PBEsol+DMFT predicts that a sheet of Cu2TiTe3 (space group P21/m) (1 layer) has a largest lasting moment of a d shell in the paramagnet of 0.147 μB and a largest instantaneous moment of a d shell of 1.592 μB.
PBEsol gives a neutral O vacancy (site 1 of 2) in AgAuK$_2$O$_4$ (space group No. 38) (32-atom cell, from the pure elements) a formation energy of 1.79 eV.
BLYP+D3(BJ) predicts that a (110)-oriented surface of ordered Mg$_{0.5}$Cd$_{0.5}$Te (space group No. 26) (7.9 Å film) (remark: doubtful: it includes the strain energy of another functional's geometry) has a surface energy of 0.50 J/m².
BLYP+D3 gives a neutral Ba vacancy (12-fold site) in SnBa$_3$O (space group No. 74) (30-atom cell, from the pure elements) (remark: doubtful: it includes the strain energy of another functional's geometry) a formation energy of 1.79 eV.
PBEsol gives substitutional Au on the Pt site (site 1 of 2) in Pt$_4$Cr (space group No. 12) (1 in 24) a substitution energy of 0.48 eV.
r2SCAN+D3(BJ) predicts that a neutral K vacancy in KAuO$_2$ (potassium aurate(III)) (space group No. 63) (48-atom cell, from the pure elements) (remark: doubtful: it includes the strain energy of another functional's geometry) has a formation energy of 4.28 eV.
vdW-DF2 gives PtCoIr$_2$ (space group No. 99) a computed band gap of 0.00 eV.
MS-B86bl gives substitutional Al on the Sn site in ordered Si$_{0.5}$Sn$_{0.5}$ (space group No. 53) (1 in 16) a density of states within about 0.4 eV of the Fermi level of 0.092 states/eV per atom.
HSE06 gives a neutral As vacancy (site 4 of 4) in ordered In$_{0.625}$Ga$_{0.375}$P$_{0.375}$As$_{0.625}$ (space group No. 25) (32-atom cell, from the pure elements) (remark: doubtful: it includes the strain energy of another functional's geometry) a formation energy of 3.05 eV.
LDA gives TaTe$_2$ (tantalum(IV) telluride) (space group No. 187) a density of states within about 0.4 eV of the Fermi level of 0.745 states/eV per atom.
PBEsol predicts that MgPt5Pd2 (space group I4/mmm) has a density of states within about 0.2 eV of the Fermi level of 1.012 states/eV per atom, a shear modulus (Hill average) of 90.09 GPa, a Young's modulus (Hill average) of 238.9 GPa, an elastic constant C11 of 310.1 GPa, an elastic constant C12 of 197.6 GPa and an elastic constant C13 of 182.1 GPa.
r2SCAN+rVV10 gives a neutral native Te interstitial in AlNi$_6$Te$_2$ (space group No. 8) (36-atom cell) a density of states within about 0.4 eV of the Fermi level of 0.647 states/eV per atom.
r²SCAN gives a (110)-oriented surface of NiSbO$_2$ (space group No. 20) (8.8 Å film) a work function of 3.63 eV.
PBEsol+D3 predicts that substitutional P on the O site in anticotunnite dilithium oxide (25% P) (remark: doubtful) has a net spin moment of the cell of 0.098 μB and a largest spin moment on one atom of 0.077 μB.
BEEF-vdW gives a neutral Zr vacancy in Mg3Zr (space group P63/mmc) (24-atom cell, Zr-rich) (remark: doubtful: it includes the strain energy of another functional's geometry) a formation energy of 0.99 eV.
r2SCAN+D3(BJ) gives a neutral Zr vacancy (site 1 of 2) in HfZrSe2Te2 (space group P3m1) (48-atom cell) (remark: doubtful: the cell, or its vacuum, may be too small for this result) a density of states within about 0.4 eV of the Fermi level of 0.184 states/eV per atom.
PET-OMat-S (machine-learned potential) gives RhIrMg$_4$Ge$_2$ (space group No. 187) a volume of 17.7 Å³ per atom.
HSEsol gives a (11$\bar{2}$0) surface slab of ordered Hg$_{0.5}$Zn$_{0.5}$S (about 8 Å thick (on the ordered crystal's own axes), with Se for the outermost S) a computed band gap of 2.29 eV.
HSE12s gives a (11$\bar{2}$0)-oriented surface of Sn$_2$CuCo (space group No. 187) (8.0 Å film) (remark: doubtful: it includes the strain energy of another functional's geometry) a surface energy of -0.33 J/m².
HSE06 predicts that a (10$\bar{1}$0)-oriented surface of Ba$_3$Se$_2$Po (space group No. 164) (16.4 Å film) has a surface energy of 0.77 J/m².
HSEsol gives LuYO$_3$ (space group No. 161) a mean electron effective mass of 0.43 electron masses.
TM predicts that neutral Ag on the In site (site 1 of 2) in InAg (space group No. 191) (36-atom cell, In-rich) (remark: doubtful: it includes the strain energy of another functional's geometry) has a formation energy of 0.51 eV.
r²SCAN predicts that a (110) surface slab of AlCo$_2$Ir (about 7 Å thick) (remark: doubtful: the cell isn't fully relaxed) has a work function of 4.64 eV.
DSH+SOC predicts that zinc-blende GaP (space group F-43m) has a computed widest gap near the Fermi level of 2.321 eV and a computed gap between filled and empty levels of 2.321 eV. Experimentally, it has a band gap of 2.26 eV (approximate).
r²SCAN predicts that substitutional Pd on the Si site in FeSi-type ruthenium monosilicide (space group No. 198) (25% Pd) has a lattice constant a of 4.759 Å, a mean distance from the doped site to its 13 nearest neighbours of 2.740 Å and a change in volume per atom of 3.379 %.
r²SCAN gives neutral Ga on the Sb site (next to 3 Al and 1 Ga) in Al$_2$GaSb$_3$ (space group No. 3) (24-atom cell, from the pure elements) a formation energy of 1.93 eV.
rVV10 predicts that a 2D slab of ordered W$_{0.5}$Mo$_{0.5}$S$_{1.5}$Se$_{0.5}$ (space group No. 12) (3 layers) (remark: doubtful) has a mean electron effective mass of 0.54 electron masses.
HISS+SOC gives a 2D slab of Sn$_2$MgO$_3$ (space group No. 25) (2 layers) (remark: doubtful) an electron affinity of 1.58 eV.
r²SCAN gives a (110)-oriented surface of Nb$_2$TaTiN$_4$ (space group No. 99) (8.6 Å film) a density of states within about 0.2 eV of the Fermi level of 0.410 states/eV per atom.
PBEsol predicts that Mn6FePt (space group P4/mmm) (remark: doubtful) has a lattice constant a of 3.580 Å and a lattice constant c of 7.065 Å.
PBEsol predicts that substitutional Ge on the Al site in AlPt$_2$Co (space group No. 139) (1 in 8) has a lattice constant a of 3.872 Å, a lattice constant c of 7.223 Å, a mean distance from the doped site to its 12 nearest neighbours of 2.689 Å and a change in volume per atom of 0.259 %.
HSE06 predicts that a (11$\bar{2}$0) surface slab of Sc$_2$SiS (about 7 Å thick ({110} on the underlying cubic axes), with Ga for the outermost Sc) has a work function of 4.40 eV.